{"compound": "Ag4O5Se", "space_group": "I-4, #82", "method": "DD-r2SCANH with spin-orbit coupling", "excess of the least direct gap over the band gap by DD-r2SCANH [eV]": 0.00}
{"compound": "CaSO4", "space_group": "P213", "method": "DD-r2SCANH", "excess of the least direct gap over the band gap by DD-r2SCANH [eV]": 0.01}
{"compound": "NbMg2N3", "space_group": "I4/m, #87", "method": "DD-r2SCANH with spin-orbit coupling", "excess of the least direct gap over the band gap by DD-r2SCANH [eV]": 0.24}
{"compound": "BeO", "space_group": "Pa-3", "method": "DD-r2SCANH", "excess of the least direct gap over the band gap by DD-r2SCANH [eV]": 0.00}
{"compound": "aluminium orthovanadate", "space_group": "P2/c, #13", "method": "DD-r2SCANH", "excess of the least direct gap over the band gap by DD-r2SCANH [eV]": 0.05}
{"compound": "K2NiF4-type Ca2SiO4", "space_group": "I4/mmm", "method": "DD-r2SCANH", "excess of the least direct gap over the band gap by DD-r2SCANH [eV]": 0.83}
{"compound": "divanadium pentoxide", "space_group": "Cm, #8", "method": "DD-r2SCANH", "excess of the least direct gap over the band gap by DD-r2SCANH [eV]": 0.28}
{"compound": "KMgSb", "space_group": "P4/nmm", "method": "DD-r2SCANH with spin-orbit coupling", "excess of the least direct gap over the band gap by DD-r2SCANH [eV]": 0.01}
{"compound": "strontium monoxide", "space_group": "I-43d, #220", "method": "DD-r2SCANH with spin-orbit coupling", "excess of the least direct gap over the band gap by DD-r2SCANH [eV]": 0.06}
{"compound": "defect chalcopyrite HgGa2Se4", "space_group": "I-4", "method": "DD-r2SCANH with spin-orbit coupling", "excess of the least direct gap over the band gap by DD-r2SCANH [eV]": 0.00}
{"compound": "TiAlScSrO6", "space_group": "R3, #146", "method": "DD-r2SCANH with spin-orbit coupling", "excess of the least direct gap over the band gap by DD-r2SCANH [eV]": 0.00}
{"compound": "B14Se5", "space_group": "Cm, #8", "method": "DD-r2SCANH with spin-orbit coupling", "excess of the least direct gap over the band gap by DD-r2SCANH [eV]": 0.20}
{"compound": "K4MnGa3O12H4", "space_group": "P-4, #81", "method": "DD-r2SCANH with spin-orbit coupling", "excess of the least direct gap over the band gap by DD-r2SCANH [eV]": 0.09}
{"compound": "GaBa3Na3As4", "space_group": "P63mc, #186", "method": "DD-r2SCANH with spin-orbit coupling", "excess of the least direct gap over the band gap by DD-r2SCANH [eV]": 0.00}
{"compound": "CuCsGeS4", "space_group": "P42/mnm, #136", "method": "DD-r2SCANH with spin-orbit coupling", "excess of the least direct gap over the band gap by DD-r2SCANH [eV]": 0.00}
{"compound": "monazite-type yttrium(III) phosphate", "method": "DD-r2SCANH with spin-orbit coupling", "excess of the least direct gap over the band gap by DD-r2SCANH [eV]": 0.01}
{"compound": "MgSiO3", "space_group": "Cc", "method": "DD-r2SCANH", "excess of the least direct gap over the band gap by DD-r2SCANH [eV]": 0.00}
{"compound": "tribarium diantimonide", "space_group": "Pnma, #62", "method": "DD-r2SCANH with spin-orbit coupling", "excess of the least direct gap over the band gap by DD-r2SCANH [eV]": 0.00}
{"compound": "Zr3Ca5Ge6SiTeO28", "space_group": "P1, #1", "method": "DD-r2SCANH with spin-orbit coupling", "excess of the least direct gap over the band gap by DD-r2SCANH [eV]": 0.18}
{"compound": "TiO2", "space_group": "P42/nnm", "method": "DD-r2SCANH", "excess of the least direct gap over the band gap by DD-r2SCANH [eV]": 0.21}
{"compound": "RhSbSe", "space_group": "P213, #198", "method": "DD-r2SCANH with spin-orbit coupling", "excess of the least direct gap over the band gap by DD-r2SCANH [eV]": 0.36}
{"compound": "Ba3SbAs", "space_group": "Pnma, #62", "method": "DD-r2SCANH with spin-orbit coupling", "excess of the least direct gap over the band gap by DD-r2SCANH [eV]": 0.00}
{"compound": "SrZrO3", "space_group": "P63/mmc", "method": "DD-r2SCANH with spin-orbit coupling", "excess of the least direct gap over the band gap by DD-r2SCANH [eV]": 0.20}
{"compound": "magnesium aluminium oxide", "space_group": "I-42d, #122", "method": "DD-r2SCANH", "excess of the least direct gap over the band gap by DD-r2SCANH [eV]": 0.00}
{"compound": "BiGaO3", "space_group": "P63/mmc", "method": "DD-r2SCANH with spin-orbit coupling", "excess of the least direct gap over the band gap by DD-r2SCANH [eV]": 0.49}
{"compound": "Mg3Sc2Si3O12", "space_group": "Ia-3d", "method": "DD-r2SCANH", "excess of the least direct gap over the band gap by DD-r2SCANH [eV]": 0.00}
{"compound": "GaMgLaTe4", "space_group": "I222, #23", "method": "DD-r2SCANH with spin-orbit coupling", "excess of the least direct gap over the band gap by DD-r2SCANH [eV]": 0.33}
{"compound": "BeYbCl4", "space_group": "Pnna, #52", "method": "DD-r2SCANH with spin-orbit coupling", "excess of the least direct gap over the band gap by DD-r2SCANH [eV]": 0.00}
{"compound": "Ca3AlAs3", "space_group": "Pnma", "method": "DD-r2SCANH with spin-orbit coupling", "excess of the least direct gap over the band gap by DD-r2SCANH [eV]": 0.00}
{"compound": "AuCu3Cs4Te14Se2", "space_group": "P1, #1", "method": "DD-r2SCANH with spin-orbit coupling", "excess of the least direct gap over the band gap by DD-r2SCANH [eV]": 0.02}
{"compound": "UPaLiO6", "space_group": "Pbcn, #60", "method": "DD-r2SCANH with spin-orbit coupling", "excess of the least direct gap over the band gap by DD-r2SCANH [eV]": 0.01}
{"compound": "vanadium(V) oxide arsenate", "space_group": "P1, #1", "method": "DD-r2SCANH with spin-orbit coupling", "excess of the least direct gap over the band gap by DD-r2SCANH [eV]": 0.06}